Computed values

compound & symmetry & system & functional & remark & specific surface energy [J/m^2] \\
\hline
orthorhombic Ca$_2$CuO$_3$(010) surface & Immm & 5.7 Å thick film & DFT (PBEsol) & - & 1.31 \\
monoclinic WMoSi$_4$(100) surface & C2/m & 15.6 Å thick film & DFT-LDA & - & 2.79 \\
rock salt SnTe(001) surface & Fm$\bar{3}$m & 6.3 Å thick film & SCAN & doubtful: it includes the strain energy of another functional's geometry & 0.16 \\
cubic Ru(110) surface & Fm$\bar{3}$m & 5.3 Å thick film & optB86b-vdW & doubtful: it includes the strain energy of another functional's geometry & 3.29 \\
In2AlSb3 & I-4m2 & (100) surface, 4.5 Å film & PET-OMat-S (machine-learned potential) & - & 0.34 \\
ZrTaC2 & P4/mmm & (110) surface, 6.9 Å film & PET-MAD-S 1.6 (machine-learned potential) & - & 1.68 \\
BaGe5 & Imma & (110) surface, 4.2 Å film & rSCAN & doubtful: it includes the strain energy of another functional's geometry & 0.38 \\
orthorhombic Sc$_2$Pt$_3$Si$_2$(010) surface & Pbam & 13.0 Å thick film & SevenNet-0 (machine-learned potential) & - & 1.26 \\
orthorhombic Ga$_3$AsP$_2$(100) surface & Cmc2$_1$ & 17.5 Å thick film & DFT (PBEsol) & - & 0.76 \\
ilmenite-type MgSnO3 & R-3 & (11-20) surface, 8.0 Å film & CHGNet 0.3.0 (machine-learned potential) & - & 1.15 \\
GaNbO4 & C2/m & (110) surface, 7.2 Å film & MACE-MPA-0 (machine-learned potential) & - & 0.50 \\
monoclinic Ni$_3$Sn$_2$Sb$_2$(001) surface & C2/m & 10.2 Å thick film & PET-OMat-S (machine-learned potential) & - & 0.68 \\